Calculated properties

## Mg2Zn3HgO6 (C2)
DFT (LDA) results
remark: doubtful: the cell and its end members may not have kept one structure
mixing energy relative to Mg5HgO6 and Zn5HgO6 in the C2/m structure: -7.786 meV/atom

## Mg4ZnHgO6 (C2/m)
DFT (r2SCAN) results
remark: doubtful: the cell and its end members may not have kept one structure
mixing energy relative to Mg5HgO6 and Zn5HgO6 in the C2/m structure: -3.429 meV/atom